DFT results

B6HfSc2 (#191) | DFT-r2SCAN | interband contribution to ε_2 at 0.5 eV 38 | interband contribution to ε_2 at 0.75 eV 12 | interband contribution to ε_2 at 1 eV 4.8 | interband contribution to ε_2 at 1.25 eV 2.4 | interband contribution to ε_2 at 1.5 eV 1.4 | interband contribution to ε_2 at 2 eV 5.6
AlB4BiGa2O12 (#5) | DFT-r2SCAN | average net Bader charge per Bi atom 2.08 e | average net Bader charge per Ga atom 2.09 e | average net Bader charge per Al atom 2.61 e | average net Bader charge per B atom 2.43 e | average net Bader charge per O atom -1.55 e